Computed values

Crystal, Symmetry, Method, Result
monoclinic La3Au2Ge2, C2/m, r²SCAN, "electrons per atom (filled shells, Ge 4s) 1.4; band centre from the Fermi level (filled shells, Ge 4s) -8.33 eV; electrons per atom (filled shells, Ge 4p) 2.9; band centre from the Fermi level (filled shells, Ge 4p) -2.20 eV"
rhombohedral Bi2CdZrO6, R3, r²SCAN shifted to the HSE06 gap with spin–orbit coupling, refractive index at long wavelengths 2.32; electronic permittivity 5.36; refractive index at 589 nm 2.42; birefringence at long wavelengths 0.086; birefringence at 589 nm 0.112; Abbe number 16
Rb2KNaO2, Ibam, r²SCAN, volume 20.2 Å³ per atom
triclinic C14H12CuN2O8S2, P-1, r²SCAN+rVV10, hole mass (at 20° from [11−1]) 6.1 m_e; hole mass (at 31° from [1−11]) 13 m_e; hole mass (at 13° from [111]) 48 m_e
orthorhombic CaTe2O5, Pbcn, r²SCAN, mean electron mass 1.00 electron masses
ZrCu3Si2, C2/m, r²SCAN, states at the Fermi level 0.25 per eV per atom
orthorhombic Ca2ZnN, Cmcm, r²SCAN, quadrupole coupling size (N) 0.493 MHz; highest NQR line (N) 0.492 MHz
orthorhombic Cs3AuGe4, Pmmn, r²SCAN, hole mass (along c) 0.20 m_e; hole mass (along a) 1.4 m_e